Computed values

La₈GeSe₇ (No. 225) was studied in r²SCAN+rVV10, where its avg. Bader charge (La) equals 1.56 e, its avg. Bader charge (Ge) equals -1.95 e and its avg. Bader charge (Se) equals -1.50 e.

Mg₈Pd₂Zn (No. 8) was studied in r²SCAN, where its absorption cross section per unit volume of a small sphere in water from 400 to 700 nm equals 14 μm²/μm³ and its absorption cross section per unit volume of a small sphere in water from 700 to 1350 nm equals 3.2 μm²/μm³.

Within r²SCAN+U, NaCrU₂O₈ (No. 65) is found to have a me*[010] of 5.7 m_e, an electron m* (∥ c) of 5.7 m_e and an electron effective mass along the a axis of 45 m_e.

Cu₂AuSn (No. 40) was studied in r²SCAN, where its Cu 3d projected DOS at the Fermi level (states/eV per Cu atom) equals 0.086, its Au 5d projected DOS at the Fermi level (states/eV per Au atom) equals 0.076, its Sn 5s projected DOS at the Fermi level (states/eV per Sn atom) equals 0.064 and its Sn 5p projected DOS at the Fermi level (states/eV per Sn atom) equals 0.44.